Within a collision-limit estimate on ωB97M(2)//PBE0-D3(BJ), the gas-phase reaction InMe3(NMe3) → InMe3 + NMe3 (remark: not checked against measurements) is found to have an upper-limit estimate of log10(k$_∞$ / s⁻¹) at T = 200 °C of 9.2, an upper-limit estimate of log10(k$_∞$ / s⁻¹) at T = 300 °C of 10.7 and an upper-limit estimate of log10(k$_∞$ / s⁻¹) at T = 400 °C of 11.8.
Within a collision-limit estimate on ωB97M-V//PBE0-D3(BJ), the gas-phase reaction V(NEt2)4 → V(NEt2)3 + NEt2 (remark: not checked against measurements) is found to have an upper-limit estimate of log10(k$_∞$ / s⁻¹) at T = 200 °C of -8.7, an upper-limit estimate of log10(k$_∞$ / s⁻¹) at T = 300 °C of -3.5 and an upper-limit estimate of log10(k$_∞$ / s⁻¹) at T = 400 °C of 0.2.
Within a collision-limit estimate on PBE0-D3(BJ), the gas-phase reaction GaCl2(StBu) → GaCl2 + StBu (remark: not checked against measurements) is found to have an upper-limit estimate of log10(k$_∞$ / s⁻¹) at T = 200 °C of -15.5, an upper-limit estimate of log10(k$_∞$ / s⁻¹) at T = 300 °C of -9.4 and an upper-limit estimate of log10(k$_∞$ / s⁻¹) at T = 400 °C of -5.0.
the gas-phase reaction Zr(OMe)4(NMe3) → Zr(OMe)4 + NMe3 was studied in a collision-limit estimate on r²SCAN-D4//PBE0-D3(BJ) (remark: not checked against measurements), where its upper-limit estimate of log10(k$_∞$ / s⁻¹) at T = 200 °C equals 9.6, its upper-limit estimate of log10(k$_∞$ / s⁻¹) at T = 300 °C equals 10.9 and its upper-limit estimate of log10(k$_∞$ / s⁻¹) at T = 400 °C equals 11.8.
Within a collision-limit estimate on ωB97M(2)//PBE0-D3(BJ), the gas-phase reaction InH2(NHMe) → InH2 + NHMe (remark: not checked against measurements) is found to have an upper-limit estimate of log10(k$_∞$ / s⁻¹) at T = 200 °C of -14.7, an upper-limit estimate of log10(k$_∞$ / s⁻¹) at T = 300 °C of -9.0 and an upper-limit estimate of log10(k$_∞$ / s⁻¹) at T = 400 °C of -5.0.
Within a collision-limit estimate on ωB97M-V//PBE0-D3(BJ), the gas-phase reaction AlMe2Cl(NCMe) → AlMe2Cl + MeCN (NCMe: acetonitrile) (remark: not checked against measurements) is found to have an upper-limit estimate of log10(k$_∞$ / s⁻¹) at T = 200 °C of 8.6, an upper-limit estimate of log10(k$_∞$ / s⁻¹) at T = 300 °C of 10.2 and an upper-limit estimate of log10(k$_∞$ / s⁻¹) at T = 400 °C of 11.2.
Within a collision-limit estimate on r²SCAN-D4//PBE0-D3(BJ), the gas-phase reaction WCl5(py) → WCl5 + pyridine (py: pyridine) (remark: not checked against measurements; spin-orbit coupling is treated only roughly) is found to have an upper-limit estimate of log10(k$_∞$ / s⁻¹) at T = 200 °C of 5.7, an upper-limit estimate of log10(k$_∞$ / s⁻¹) at T = 300 °C of 7.9 and an upper-limit estimate of log10(k$_∞$ / s⁻¹) at T = 400 °C of 9.5.
Within a collision-limit estimate on ωB97M-V//PBE0-D3(BJ), the gas-phase reaction AsCl2(hmds) → AsCl2 + hmds (hmds: bis(trimethylsilyl)amido) (remark: not checked against measurements) is found to have an upper-limit estimate of log10(k$_∞$ / s⁻¹) at T = 200 °C of -13.1, an upper-limit estimate of log10(k$_∞$ / s⁻¹) at T = 300 °C of -7.2 and an upper-limit estimate of log10(k$_∞$ / s⁻¹) at T = 400 °C of -3.1.
the gas-phase reaction As(NCO)3 → As(NCO)2 + NCO was studied in a collision-limit estimate on PBE0-D3(BJ) (remark: not checked against measurements), where its upper-limit estimate of log10(k$_∞$ / s⁻¹) at T = 200 °C equals -16.0, its upper-limit estimate of log10(k$_∞$ / s⁻¹) at T = 300 °C equals -9.9 and its upper-limit estimate of log10(k$_∞$ / s⁻¹) at T = 400 °C equals -5.7.
the gas-phase reaction Co(acac)(C4H6) → Co(acac) + butadiene (C4H6: butadiene, acac: acetylacetonato) was studied in a collision-limit estimate on r²SCAN-D4//PBE0-D3(BJ) (remark: not checked against measurements; a ground state's spin is unsure), where its upper-limit estimate of log10(k$_∞$ / s⁻¹) at T = 200 °C equals -5.9, its upper-limit estimate of log10(k$_∞$ / s⁻¹) at T = 300 °C equals -1.5 and its upper-limit estimate of log10(k$_∞$ / s⁻¹) at T = 400 °C equals 1.6.
the gas-phase reaction SnMe(OMe)3 → Sn(OMe)3 + Me was studied in a collision-limit estimate on r²SCAN-D4//PBE0-D3(BJ) (remark: not checked against measurements), where its upper-limit estimate of log10(k$_∞$ / s⁻¹) at T = 200 °C equals -8.5, its upper-limit estimate of log10(k$_∞$ / s⁻¹) at T = 300 °C equals -3.8 and its upper-limit estimate of log10(k$_∞$ / s⁻¹) at T = 400 °C equals -0.5.
Within a collision-limit estimate on CCSD(T)//PBE0-D3(BJ), the gas-phase reaction BCl3(NH2Me) → BCl3 + MeNH2 (remark: not checked against measurements) is found to have an upper-limit estimate of log10(k$_∞$ / s⁻¹) at T = 200 °C of 4.4, an upper-limit estimate of log10(k$_∞$ / s⁻¹) at T = 300 °C of 6.8 and an upper-limit estimate of log10(k$_∞$ / s⁻¹) at T = 400 °C of 8.5.
the gas-phase reaction Se(SiMe3)Cl → SeCl + SiMe3 was studied in a collision-limit estimate on ωB97M(2)//PBE0-D3(BJ) (remark: not checked against measurements), where its upper-limit estimate of log10(k$_∞$ / s⁻¹) at T = 200 °C equals -18.8, its upper-limit estimate of log10(k$_∞$ / s⁻¹) at T = 300 °C equals -12.4 and its upper-limit estimate of log10(k$_∞$ / s⁻¹) at T = 400 °C equals -7.9.
the gas-phase reaction Hf(OMe)3(OiPr) → Hf(OMe)2(OiPr) + OMe was studied in a collision-limit estimate on CCSD(T)//PBE0-D3(BJ) (remark: not checked against measurements), where its upper-limit estimate of log10(k$_∞$ / s⁻¹) at T = 200 °C equals -34.8, its upper-limit estimate of log10(k$_∞$ / s⁻¹) at T = 300 °C equals -25.2 and its upper-limit estimate of log10(k$_∞$ / s⁻¹) at T = 400 °C equals -18.4.
Within a collision-limit estimate on r²SCAN-D4//PBE0-D3(BJ), the gas-phase reaction [BH2(NMe2)]2 → 2 BH2(NMe2) (remark: not checked against measurements) is found to have an upper-limit estimate of log10(k$_∞$ / s⁻¹) at T = 200 °C of 11.6 and an upper-limit estimate of log10(k$_∞$ / s⁻¹) at T = 300 °C of 13.1.
Within a collision-limit estimate on CCSD(T)//PBE0-D3(BJ), the gas-phase reaction SiH2Br2 → SiH2Br + Br (remark: not checked against measurements) is found to have an upper-limit estimate of log10(k$_∞$ / s⁻¹) at T = 200 °C of -25.2, an upper-limit estimate of log10(k$_∞$ / s⁻¹) at T = 300 °C of -17.9 and an upper-limit estimate of log10(k$_∞$ / s⁻¹) at T = 400 °C of -12.7.
the gas-phase reaction BMe3(PMe3) → BMe3 + PMe3 was studied in a collision-limit estimate on ωB97M(2)//PBE0-D3(BJ) (remark: not checked against measurements; at the collision or kT/h limit), where its upper-limit estimate of log10(k$_∞$ / s⁻¹) at T = 400 °C equals 13.1.
Within a collision-limit estimate on ωB97M-V//PBE0-D3(BJ), the gas-phase reaction WF6(NH2Me) → WF6 + MeNH2 (remark: not checked against measurements) is found to have an upper-limit estimate of log10(k$_∞$ / s⁻¹) at T = 200 °C of 11.1 and an upper-limit estimate of log10(k$_∞$ / s⁻¹) at T = 300 °C of 12.3.
the gas-phase reaction NiCl2(cod) → NiCl(cod) + Cl (cod: 1,5-cyclooctadiene) was studied in a collision-limit estimate on r²SCAN-D4//PBE0-D3(BJ) (remark: not checked against measurements; a ground state's spin is unsure), where its upper-limit estimate of log10(k$_∞$ / s⁻¹) at T = 200 °C equals -11.1, its upper-limit estimate of log10(k$_∞$ / s⁻¹) at T = 300 °C equals -6.2 and its upper-limit estimate of log10(k$_∞$ / s⁻¹) at T = 400 °C equals -2.8.
the gas-phase reaction SnMe3Br → SnMe3 + Br was studied in a collision-limit estimate on PBE0-D3(BJ) (remark: not checked against measurements), where its upper-limit estimate of log10(k$_∞$ / s⁻¹) at T = 200 °C equals -22.8, its upper-limit estimate of log10(k$_∞$ / s⁻¹) at T = 300 °C equals -15.9 and its upper-limit estimate of log10(k$_∞$ / s⁻¹) at T = 400 °C equals -11.1.
the gas-phase reaction MoHF5 → MoF5 + H was studied in a collision-limit estimate on ωB97M-V//PBE0-D3(BJ) (remark: not checked against measurements), where its upper-limit estimate of log10(k$_∞$ / s⁻¹) at T = 200 °C equals 4.8, its upper-limit estimate of log10(k$_∞$ / s⁻¹) at T = 300 °C equals 7.0 and its upper-limit estimate of log10(k$_∞$ / s⁻¹) at T = 400 °C equals 8.5.
Within a collision-limit estimate on r²SCAN-D4//PBE0-D3(BJ), the gas-phase reaction GaH3(NHMe2) → GaH3 + HNMe2 (remark: not checked against measurements) is found to have an upper-limit estimate of log10(k$_∞$ / s⁻¹) at T = 200 °C of 5.3, an upper-limit estimate of log10(k$_∞$ / s⁻¹) at T = 300 °C of 7.4 and an upper-limit estimate of log10(k$_∞$ / s⁻¹) at T = 400 °C of 8.8.
Within a collision-limit estimate on ωB97M(2)//PBE0-D3(BJ), the gas-phase reaction Si(NMe2)3(OCH2CF3) → Si(NMe2)3 + OCH2CF3 (remark: not checked against measurements) is found to have an upper-limit estimate of log10(k$_∞$ / s⁻¹) at T = 200 °C of -36.6, an upper-limit estimate of log10(k$_∞$ / s⁻¹) at T = 300 °C of -26.5 and an upper-limit estimate of log10(k$_∞$ / s⁻¹) at T = 400 °C of -19.4.
Within a collision-limit estimate on r²SCAN-D4//PBE0-D3(BJ), the gas-phase reaction Ru(PhEt)(chd) → Ru(PhEt) + chd (PhEt: ethylbenzene, chd: 1,3-cyclohexadiene) (remark: not checked against measurements) is found to have an upper-limit estimate of log10(k$_∞$ / s⁻¹) at T = 200 °C of -19.1, an upper-limit estimate of log10(k$_∞$ / s⁻¹) at T = 300 °C of -12.1 and an upper-limit estimate of log10(k$_∞$ / s⁻¹) at T = 400 °C of -7.3.